Task: estimate the r2SCAN+rVV10 result for YBi3S6 (R-3m, #166).
Answer: density 5.80 g/cm³, formation energy with respect to competing phases 53 meV per atom and atomisation energy per atom 3.94 eV per atom